{"compound": "D019 Fe3Ga", "system": "↑↑↓", "method": "LDA (VWN)", "remark": "doubtful: the run may have ended in a false, metastable or unconverged electronic or spin state", "mean density of states in a window of roughly ±0.2 eV centred on EF [states/eV per atom]": 1.858, "spin polarisation in the vicinity of the Fermi level [%]": -6.77, "highest spin moment of any atom [Bohr magnetons]": 2.018, "energy difference E − E(ferromagnetic start) [meV per Fe atom]": 197.9, "measured": "Fe3Ga (Fm-3m): ordered moment = 1.5 μB (for Fe, 298 K, site A)"}
{"compound": "tetragonal TaMo2B2", "space_group": "#127", "system": "+2.4% equibiaxial strain in (001)", "method": "HISS", "mean density of states in a window of roughly ±0.2 eV centred on EF [states/eV per atom]": 0.401, "strain energy per atom [meV/atom]": 28.36, "average of the two in-plane principal stresses (tension taken as positive) [GPa]": 15.69}
{"compound": "rhombohedral RaCrF6", "space_group": "#166", "system": "with the lattice vectors of RaMoF6", "method": "r²SCAN", "mean density of states in a window of roughly ±0.2 eV centred on EF [states/eV per atom]": 0.667, "spin polarisation in the vicinity of the Fermi level [%]": 100, "highest spin moment of any atom [Bohr magnetons]": 2.020}
{"compound": "ScMn2P2", "space_group": "I4/mmm", "method": "PBEsol", "mean density of states in a window of roughly ±0.2 eV centred on EF [states/eV per atom]": 0.806, "spin polarisation in the vicinity of the Fermi level [%]": -28.19, "highest spin moment of any atom [Bohr magnetons]": 0.631}
{"compound": "HfTaV2O6", "space_group": "R3", "method": "v2-sregTM", "mean density of states in a window of roughly ±0.2 eV centred on EF [states/eV per atom]": 0.378, "spin polarisation in the vicinity of the Fermi level [%]": 68.44, "highest spin moment of any atom [Bohr magnetons]": 2.284}
{"compound": "ZnLi7", "space_group": "Fm-3m", "method": "r²SCAN", "mean density of states in a window of roughly ±0.2 eV centred on EF [states/eV per atom]": 0.434}
{"compound": "trigonal La2Au6Tl", "space_group": "#164", "system": "with the lattice vectors of La2Au6Al", "method": "vdW-DF3-opt2", "mean density of states in a window of roughly ±0.2 eV centred on EF [states/eV per atom]": 0.437}
{"compound": "trigonal Re3S2Se2Te2", "space_group": "#156", "method": "r²SCAN+D3(BJ)", "mean density of states in a window of roughly ±0.2 eV centred on EF [states/eV per atom]": 0.807}
{"compound": "Cu5Ge", "space_group": "R32", "method": "vdW-DF3-opt2", "mean density of states in a window of roughly ±0.2 eV centred on EF [states/eV per atom]": 0.276}
{"compound": "tetragonal Ta5WFe4", "space_group": "#123", "system": "under an applied pressure of 3 GPa", "method": "r²SCAN+rVV10", "mean density of states in a window of roughly ±0.2 eV centred on EF [states/eV per atom]": 0.671, "spin polarisation in the vicinity of the Fermi level [%]": 30.84, "highest spin moment of any atom [Bohr magnetons]": 1.614}
{"compound": "CsGeO", "space_group": "I4/mmm", "method": "PBEsol", "mean density of states in a window of roughly ±0.2 eV centred on EF [states/eV per atom]": 0.226}
{"compound": "trigonal Hf6CO2", "space_group": "#162", "method": "PBEsol", "mean density of states in a window of roughly ±0.2 eV centred on EF [states/eV per atom]": 0.790, "Hill shear modulus [GPa]": 83.79, "aggregate Young's modulus Y (VRH) [GPa]": 217.9, "c11 [GPa]": 302.7, "c12 [GPa]": 122.6, "c13 [GPa]": 118.1}
{"compound": "orthorhombic IrAuCu4", "space_group": "#47", "method": "r²SCAN", "mean density of states in a window of roughly ±0.2 eV centred on EF [states/eV per atom]": 0.685}
{"compound": "rhombohedral GeSbTe3", "space_group": "#160", "system": "+1.5% equibiaxial strain in (0001)", "method": "LDA", "mean density of states in a window of roughly ±0.2 eV centred on EF [states/eV per atom]": 0.583}
{"compound": "monoclinic Y3Sc3C2", "space_group": "#12", "system": "ordering with C2/m symmetry, 61% of pairs unlike", "method": "r²SCAN", "mean density of states in a window of roughly ±0.2 eV centred on EF [states/eV per atom]": 1.073, "relative energy E_rel (reference: C2 ordering) [meV/atom]": -14.46}
{"compound": "monoclinic AgSnGe2Te4", "space_group": "#10", "system": "uniaxially strained by +1.5% along [010]", "method": "WC", "mean density of states in a window of roughly ±0.2 eV centred on EF [states/eV per atom]": 0.464}
{"compound": "tetragonal SrCaRu2O6", "space_group": "#123", "system": "with the lattice vectors of SrCaSn2O6", "method": "WC", "mean density of states in a window of roughly ±0.2 eV centred on EF [states/eV per atom]": 0.441, "spin polarisation in the vicinity of the Fermi level [%]": -5.33, "highest spin moment of any atom [Bohr magnetons]": 1.435}
{"compound": "ZrCuGe2", "space_group": "P4/nmm", "method": "LDA", "mean density of states in a window of roughly ±0.2 eV centred on EF [states/eV per atom]": 0.413}
{"compound": "tetragonal Mo8Zn", "space_group": "#139", "method": "r²SCAN", "mean density of states in a window of roughly ±0.2 eV centred on EF [states/eV per atom]": 0.753}
{"compound": "ZnTaNi2", "space_group": "P4/mmm", "system": "on the lattice of MgTaNi2", "method": "LDA (VWN)", "mean density of states in a window of roughly ±0.2 eV centred on EF [states/eV per atom]": 0.835, "average electron speed at the Fermi level [10⁵ m/s]": 3.127}
{"compound": "Fe5Al3", "space_group": "Im-3m", "system": "-1% biaxial strain in the (001) plane", "method": "HSE06", "mean density of states in a window of roughly ±0.2 eV centred on EF [states/eV per atom]": 0.246, "spin polarisation in the vicinity of the Fermi level [%]": -5.61, "highest spin moment of any atom [Bohr magnetons]": 3.006}
{"compound": "orthorhombic Ir5Co", "space_group": "#65", "method": "LDA (VWN)", "mean density of states in a window of roughly ±0.2 eV centred on EF [states/eV per atom]": 1.080}
{"compound": "D022 VAl3", "space_group": "#139", "method": "PBEsol", "mean density of states in a window of roughly ±0.2 eV centred on EF [states/eV per atom]": 0.252, "average electron speed at the Fermi level [10⁵ m/s]": 2.004}
{"compound": "tetragonal Hf3FeIr2", "space_group": "#123", "system": "+1.2% equibiaxial strain in (001)", "method": "SOGGA", "remark": "doubtful", "mean density of states in a window of roughly ±0.2 eV centred on EF [states/eV per atom]": 0.639}
{"compound": "hexagonal Mo2Si", "space_group": "#189", "method": "PBEsol", "mean density of states in a window of roughly ±0.2 eV centred on EF [states/eV per atom]": 0.619}
{"compound": "Ta3Pd2", "space_group": "I4/mmm", "system": "-1.5% biaxial strain in the (100) plane", "method": "r²SCAN", "mean density of states in a window of roughly ±0.2 eV centred on EF [states/eV per atom]": 0.664, "strain energy per atom [meV/atom]": 3.907, "average of the two in-plane principal stresses (tension taken as positive) [GPa]": -2.511}
{"compound": "SrAg6As2", "space_group": "P4/mmm", "method": "vdW-DF2", "mean density of states in a window of roughly ±0.2 eV centred on EF [states/eV per atom]": 0.317}
{"compound": "orthorhombic Ti2Cu3Ga", "space_group": "#65", "method": "BLYP", "mean density of states in a window of roughly ±0.2 eV centred on EF [states/eV per atom]": 1.028, "spin polarisation in the vicinity of the Fermi level [%]": 15.31, "highest spin moment of any atom [Bohr magnetons]": 0.710}
{"compound": "tetragonal TiCu2Ga5", "space_group": "#139", "system": "-1% equibiaxial strain in (001)", "method": "PBEsol", "mean density of states in a window of roughly ±0.2 eV centred on EF [states/eV per atom]": 0.284, "strain energy per atom [meV/atom]": 1.393, "average of the two in-plane principal stresses (tension taken as positive) [GPa]": -1.630}
{"compound": "Mo2NbTe6", "space_group": "C2/m", "system": "on the lattice of Mo2VTe6", "method": "optB88-vdW", "mean density of states in a window of roughly ±0.2 eV centred on EF [states/eV per atom]": 0.662, "spin polarisation in the vicinity of the Fermi level [%]": 10.95, "highest spin moment of any atom [Bohr magnetons]": 0.165}
{"compound": "HfAlGe", "space_group": "Cmcm", "system": "+0.75% biaxial strain in the (001) plane", "method": "r²SCAN", "mean density of states in a window of roughly ±0.2 eV centred on EF [states/eV per atom]": 0.397, "strain energy per atom [meV/atom]": 0.880, "average of the two in-plane principal stresses (tension taken as positive) [GPa]": 1.172}
{"compound": "WB4", "space_group": "Immm", "system": "+1.12% shear strain between [100] and [010]", "method": "PBEsol", "mean density of states in a window of roughly ±0.2 eV centred on EF [states/eV per atom]": 0.083, "strain energy per atom [meV/atom]": 1.003, "shear stress τ [GPa]": 3.392}